With DFT-PBEsol, we obtain for germanium in No. 227 (compressive loading in the [111] direction, uniaxial stress state) a compressive true stress σ_true at 12% compressive strain of 15.5 GPa, a compressive true stress σ_true at 14% compressive strain of 16.5 GPa, a compressive true stress σ_true at 15% compressive strain of 17.0 GPa, a compressive true stress σ_true at 16% compressive strain of 16.8 GPa, a compressive true stress σ_true at 16.5% compressive strain of 16.8 GPa and a compressive true stress σ_true at 17% compressive strain of 16.3 GPa. With RPBE, we obtain for molybdenum in No. 229 (compressive loading in the [100] direction, uniaxial stress state) a compressive true stress σ_true at 10.7% compressive strain of 36.7 GPa, a compressive true stress σ_true at 12% compressive strain of 35.7 GPa and a compressive true stress σ_true at 14% compressive strain of 30.3 GPa. With DFT-r2SCAN, we obtain for molybdenum disilicide in No. 139 (C11b crystal, compressed along [110], cell otherwise free to relax) a compressive true stress σ_true at 12% compressive strain of 71.2 GPa and a compressive true stress σ_true at 14% compressive strain of 83.3 GPa. With DFT-r2SCAN, we obtain for Ir in Fm-3m (in compression along [110], other stresses relaxed) a compressive true stress σ_true at 0.8% compressive strain of 5.13 GPa, a compressive true stress σ_true at 2% compressive strain of 13.7 GPa, a compressive true stress σ_true at 4% compressive strain of 30.4 GPa, a compressive true stress σ_true at 6% compressive strain of 50.2 GPa, a compressive true stress σ_true at 8% compressive strain of 73.0 GPa and a compressive true stress σ_true at 10% compressive strain of 98.9 GPa. Calculations on tungsten disilicide in No. 139 (C11b crystal, compressed along [001], cell otherwise free to relax) with RPBE yield a compressive true stress σ_true at 0.8% compressive strain of 4.06 GPa, a compressive true stress σ_true at 2% compressive strain of 10.7 GPa, a compressive true stress σ_true at 4% compressive strain of 23.3 GPa, a compressive true stress σ_true at 6% compressive strain of 37.9 GPa, a compressive true stress σ_true at 8% compressive strain of 54.9 GPa and a compressive true stress σ_true at 10% compressive strain of 74.3 GPa. With DFT-PBEsol, we obtain for tungsten in No. 229 (compressive loading in the [110] direction, uniaxial stress state) a compressive true stress σ_true at 0.8% compressive strain of 3.21 GPa, a compressive true stress σ_true at 2% compressive strain of 8.18 GPa, a compressive true stress σ_true at 4% compressive strain of 16.6 GPa, a compressive true stress σ_true at 6% compressive strain of 25.0 GPa, a compressive true stress σ_true at 8% compressive strain of 32.4 GPa and a compressive true stress σ_true at 10% compressive strain of 37.8 GPa. With RPBE, we obtain for LiNbO3 in R3c (LiNbO3-type structure, in compression along [2-1-10], other stresses relaxed) a compressive true stress σ_true at 10.4% compressive strain of 13.0 GPa, a compressive true stress σ_true at 11% compressive strain of 12.9 GPa, a compressive true stress σ_true at 11.5% compressive strain of 12.9 GPa and a compressive true stress σ_true at 12% compressive strain of 12.2 GPa. With RPBE, we obtain for cobalt disilicide in No. 225 (fluorite phase, compressive loading parallel to [110], uniaxial stress condition) (remark: past the first instability in r2SCAN) a compressive true stress σ_true at 18% compressive strain of 17.7 GPa, a compressive true stress σ_true at 19% compressive strain of 19.0 GPa, a compressive true stress σ_true at 20% compressive strain of 18.3 GPa, a compressive true stress σ_true at 20.5% compressive strain of 16.6 GPa, a compressive true stress σ_true at 21% compressive strain of 14.8 GPa and a compressive true stress σ_true at 22% compressive strain of 13.1 GPa. Calculations on gallium oxide in No. 12 (β-Ga₂O₃-type cell with a longest and b shortest, β = 104°, compressive strain applied along [100], otherwise stress-free) with DFT-PBEsol yield a compressive true stress σ_true at 0.8% compressive strain of 1.07 GPa, a compressive true stress σ_true at 2% compressive strain of 2.69 GPa, a compressive true stress σ_true at 4% compressive strain of 5.05 GPa, a compressive true stress σ_true at 6% compressive strain of 6.93 GPa, a compressive true stress σ_true at 6.5% compressive strain of 7.17 GPa and a compressive true stress σ_true at 7% compressive strain of 7.39 GPa. Calculations on silicon nitride in No. 176 (β-Si3N4 type, under purely uniaxial compressive stress along [0001]) with DFT-PBEsol (remark: past the first instability in r2SCAN) yield a compressive true stress σ_true at 24% compressive strain of 221.2 GPa, a compressive true stress σ_true at 25% compressive strain of 217.8 GPa, a compressive true stress σ_true at 25.5% compressive strain of 210.7 GPa and a compressive true stress σ_true at 26% compressive strain of 185.0 GPa. Calculations on SiC in P63mc (4H polytype, in compression along [10-10], other stresses relaxed) with DFT-PBEsol yield a compressive true stress σ_true at 0.8% compressive strain of 3.76 GPa, a compressive true stress σ_true at 2% compressive strain of 9.51 GPa, a compressive true stress σ_true at 4% compressive strain of 19.3 GPa, a compressive true stress σ_true at 6% compressive strain of 29.2 GPa, a compressive true stress σ_true at 8% compressive strain of 38.9 GPa and a compressive true stress σ_true at 10% compressive strain of 48.3 GPa. Calculations on nickel monoaluminide in No. 221 (compressive loading in the [100] direction, uniaxial stress state) with DFT-r2SCAN (remark: past the first instability in r2SCAN) yield a compressive true stress σ_true at 24% compressive strain of 136.2 GPa, a compressive true stress σ_true at 26% compressive strain of 164.8 GPa, a compressive true stress σ_true at 28% compressive strain of 194.8 GPa and a compressive true stress σ_true at 30% compressive strain of 224.1 GPa. With DFT-r2SCAN, we obtain for gallium nitride in No. 186 (WZ, [2-1-10] compression, other σij = 0) (remark: past the peak, where the crystal may have given way; past the first instability in r2SCAN) a compressive true stress σ_true at 28% compressive strain of 154.0 GPa. Calculations on AlN in P63mc (wurtzite structure, in compression along [2-1-10], other stresses relaxed) with DFT-PBEsol (remark: past the first instability in r2SCAN) yield a compressive true stress σ_true at 27.6% compressive strain of 213.5 GPa, a compressive true stress σ_true at 28% compressive strain of 211.5 GPa, a compressive true stress σ_true at 28.5% compressive strain of 211.2 GPa, a compressive true stress σ_true at 29% compressive strain of 203.1 GPa and a compressive true stress σ_true at 30% compressive strain of 184.7 GPa. Calculations on Co in P63/mmc (in compression along [0001], other stresses relaxed) with DFT-r2SCAN yield a compressive true stress σ_true at 0.8% compressive strain of 2.94 GPa, a compressive true stress σ_true at 2% compressive strain of 7.63 GPa, a compressive true stress σ_true at 4% compressive strain of 16.3 GPa, a compressive true stress σ_true at 6% compressive strain of 25.4 GPa, a compressive true stress σ_true at 8% compressive strain of 33.6 GPa and a compressive true stress σ_true at 10% compressive strain of 39.2 GPa. With RPBE, we obtain for ruthenium aluminide in No. 221 (compressive loading in the [110] direction, uniaxial stress state) a compressive true stress σ_true at 0.8% compressive strain of 2.18 GPa, a compressive true stress σ_true at 2% compressive strain of 5.57 GPa, a compressive true stress σ_true at 4% compressive strain of 11.5 GPa, a compressive true stress σ_true at 6% compressive strain of 17.6 GPa, a compressive true stress σ_true at 8% compressive strain of 23.5 GPa and a compressive true stress σ_true at 10% compressive strain of 28.4 GPa. With RPBE, we obtain for aluminum in No. 225 (compressive loading in the [110] direction, uniaxial stress state) (remark: past the peak, where the crystal may have given way; past the first instability in r2SCAN) a compressive true stress σ_true at 24.5% compressive strain of 87.8 GPa. With DFT-r2SCAN, we obtain for titanium nitride in No. 225 (compressive loading in the [100] direction, uniaxial stress state) a compressive true stress σ_true at 12% compressive strain of 135.6 GPa. With DFT-PBEsol, we obtain for lithium tantalate in No. 161 (LiNbO3-type phase, compressed in the [10-10] direction under uniaxial stress conditions) a compressive true stress σ_true at 0.8% compressive strain of 1.62 GPa, a compressive true stress σ_true at 2% compressive strain of 4.15 GPa, a compressive true stress σ_true at 4% compressive strain of 8.58 GPa, a compressive true stress σ_true at 6% compressive strain of 13.2 GPa, a compressive true stress σ_true at 8% compressive strain of 18.0 GPa and a compressive true stress σ_true at 10% compressive strain of 23.1 GPa. With DFT-PBEsol, we obtain for copper in No. 225 (compressive loading in the [100] direction, uniaxial stress state) a compressive true stress σ_true at 0.8% compressive strain of 0.68 GPa, a compressive true stress σ_true at 2% compressive strain of 1.57 GPa, a compressive true stress σ_true at 4% compressive strain of 2.77 GPa, a compressive true stress σ_true at 6% compressive strain of 3.57 GPa, a compressive true stress σ_true at 8% compressive strain of 3.90 GPa and a compressive true stress σ_true at 8.6% compressive strain of 3.93 GPa. With DFT-PBEsol, we obtain for titanium disilicide in No. 70 (C54 structure, axes b < a < c, in compression along [010], other stresses relaxed) a compressive true stress σ_true at 12% compressive strain of 47.7 GPa. With RPBE, we obtain for silica in No. 152 (α-quartz, uniaxial compression along [10-10], all other stress components relaxed) a compressive true stress σ_true at 12% compressive strain of 10.9 GPa, a compressive true stress σ_true at 14% compressive strain of 13.2 GPa, a compressive true stress σ_true at 16% compressive strain of 15.6 GPa, a compressive true stress σ_true at 18% compressive strain of 18.0 GPa, a compressive true stress σ_true at 20% compressive strain of 20.5 GPa and a compressive true stress σ_true at 22% compressive strain of 22.5 GPa. Calculations on nickel monosilicide in No. 62 (isostructural with MnP, b axis shortest and c longest, compressed in the [010] direction and otherwise free to deform) with DFT-PBEsol (remark: not well converged with the k-mesh, so an early peak may not be real) yield a compressive true stress σ_true at 0.8% compressive strain of 0.67 GPa, a compressive true stress σ_true at 2% compressive strain of 1.49 GPa, a compressive true stress σ_true at 3% compressive strain of 2.10 GPa, a compressive true stress σ_true at 4% compressive strain of 2.73 GPa, a compressive true stress σ_true at 4.5% compressive strain of 2.81 GPa and a compressive true stress σ_true at 4.8% compressive strain of 2.73 GPa. With RPBE, we obtain for HfO2 in P21/c (baddeleyite structure, axes a < b < c, β = 100°, in compression along [001], other stresses relaxed) (remark: past the first instability in r2SCAN) a compressive true stress σ_true at 20% compressive strain of 41.8 GPa, a compressive true stress σ_true at 22% compressive strain of 54.3 GPa, a compressive true stress σ_true at 23.8% compressive strain of 67.0 GPa, a compressive true stress σ_true at 24% compressive strain of 68.1 GPa, a compressive true stress σ_true at 24.5% compressive strain of 66.7 GPa and a compressive true stress σ_true at 25% compressive strain of 66.8 GPa. Calculations on rhodium in No. 225 (compressive loading in the [100] direction, uniaxial stress state) with DFT-PBEsol (remark: past the first instability in r2SCAN) yield a compressive true stress σ_true at 12% compressive strain of 33.9 GPa and a compressive true stress σ_true at 14% compressive strain of 32.9 GPa. Calculations on tantalum nitride in No. 187 (WC-type phase, compressed in the [0001] direction under uniaxial stress conditions) with DFT-PBEsol (remark: past the first instability in r2SCAN) yield a compressive true stress σ_true at 22% compressive strain of 305.8 GPa, a compressive true stress σ_true at 24% compressive strain of 337.6 GPa, a compressive true stress σ_true at 25% compressive strain of 340.0 GPa, a compressive true stress σ_true at 25.5% compressive strain of 337.0 GPa and a compressive true stress σ_true at 26% compressive strain of 277.5 GPa.